r2SCAN+U predicts that sodium chromium oxide (Na2CrO3) (Fddd, orthorhombic) has a volume per atom of 10 Å³/atom.

DFT (PBE) predicts that scandium titanium carbide (ScTiC2) (R-3m, rhombohedral) has a mass per unit volume of 4.27 g/cm³, an energy relative to the most stable decomposition products of 143 meV per atom, an E_coh of 6.78 eV per atom and a DOS at the Fermi level of 0.45 per eV per atom.

DFT (r2SCAN) gives LiIrO3 (Fddd) a volume per atom of 11 Å³/atom.

r2SCAN+U predicts that VOClF (Ima2, orthorhombic) has a bulk elastic modulus of 53 GPa.

DFT (r2SCAN) predicts that nickel gold telluride (NiAuTe4) (P2/m, monoclinic) has a volume per atom of 26 Å³/atom.

DFT (r2SCAN) predicts that potassium gallium oxide (KGaO2) (P212121, orthorhombic) has an E_f of -2.0 eV per atom.

DFT (PBE) gives AlLi2BS4 (P21, monoclinic) a mass per unit volume of 2.12 g/cm³ and an E_coh of 4.16 eV per atom.

r2SCAN+rVV10 gives chalcopyrite AgAlS2 (I-42d) a mass per unit volume of 3.94 g/cm³, an energy relative to the most stable decomposition products of -61 meV per atom and an E_coh of 4.17 eV per atom. When it is measured, the density is 3.94 g/cm³ (chalcopyrite).

r2SCAN+U predicts that FeLi2BO4 (Pc, monoclinic) has a net magnetization of 0.0 μB per atom.

r2SCAN+rVV10 predicts that cesium silver copper fluoride (Cs2AgCuF8) (Immm, orthorhombic) has a shear modulus of 14 GPa and an E-modulus of 35 GPa.

DFT (r2SCAN) gives CsZn2InTe4 (P2) an E_f of -0.7 eV per atom.

DFT (PBEsol) predicts that yttrium manganese boride (YMn2B2) (I4/mmm, tetragonal) has a net magnetization of 0.0 μB per atom.

hybrid DFT (HSE06) gives cubic BiLi3 (Fm-3m, cubic) a calculated Eg (direct) of 1.63 eV.

DFT (r2SCAN) predicts that rhodium fluoride (Rh2F13) (P-1, triclinic) has a mass per unit volume of 3.51 g/cm³, an energy relative to the most stable decomposition products of 52 meV per atom and an E_coh of 2.77 eV per atom.

DFT (r2SCAN) predicts that chromium tungsten nitride (CrWN2) (Amm2, orthorhombic) has a net magnetization of 0.0 μB per atom.

hybrid DFT (HSE06) predicts that Ge2As2Se5 (P-3m1, trigonal) has a calculated Eg (direct) of 0.74 eV.

r2SCAN+rVV10 predicts that CuZnVSe4 (I-4) has a volume per atom of 23 Å³/atom.

hybrid DFT (HSE06) gives potassium magnesium antimonide (KMgSb) (P4/nmm, tetragonal) a calculated Eg (direct) of 1.90 eV.

PBE+U gives thallium nickel fluoride (TlNiF6) (P-1, triclinic) an E_f of -1.9 eV per atom.

r2SCAN+U gives monoclinic MnCoLa2O6 a volume per atom of 12 Å³/atom.

r2SCAN+rVV10 predicts that Rb2CuCl4 (P21/c) has a net magnetization of 0.1 μB per atom.

DFT (r2SCAN) gives the Sr-Tl-Ga compound Sr2TlGa (Fm-3m, cubic) an E_f of -0.4 eV per atom.

DFT (r2SCAN) predicts that Ni2Mn2GeSb (P-4m2, tetragonal) has an E_f of -0.3 eV per atom.

r2SCAN+U predicts that manganese tungsten oxide (MnW2O7) (R-3, rhombohedral) has a volume per atom of 20 Å³/atom.

DFT (r2SCAN) gives Al3SiO6F (R3m, rhombohedral) a shear modulus of 72 GPa and an E-modulus of 185 GPa.

hybrid DFT (HSE06) gives LiSbS2 (C2/m) a calculated energy band gap of 2.2 eV.

DFT (r2SCAN) predicts that thorium osmium iridium silicide (ThOsIrSi2) (P4/nmm, tetragonal) has a shear modulus of 75 GPa and an E-modulus of 200 GPa.

DFT (r2SCAN) gives CeMoIr4Si2 (Immm) a net magnetization of 0.0 μB per atom.

DFT (PBE) gives rhodium vanadium antimonide (Rh2VSb) (I4/mmm, tetragonal) a calculated energy band gap of 0.0 eV.

DFT (r2SCAN) predicts that Na3PrS3 (R-3c) has an E_f of -1.7 eV per atom.

hybrid DFT (HSE06) predicts that thallium calcium fluoride (Tl2CaF4) (Pbam, orthorhombic) has a calculated Eg (direct) of 3.30 eV.

DFT (PBE) predicts that MgCu2-type Fe2Zr has an E_f of -0.3 eV per atom. In experiments on it, the formation enthalpy is -75 kJ/mol.